At the PBEsol on HSE06 geometries level, Sc on the Hf site complexed with N on the O site in polar orthorhombic hafnium oxide (#29) (charge +3, spin 1/2, on the O site with 3 Hf at a mean 2.10 Å, about C1 symmetry, nucleus: Hf with 6 O at 2.04 to 2.23 Å and 1 N at 2.30 Å, 2.3 Å from the atom with the most spin) (remark: the electron may be partly the host's own) shows a spin density integrated over the atom's Voronoi cell of 0.006 electrons.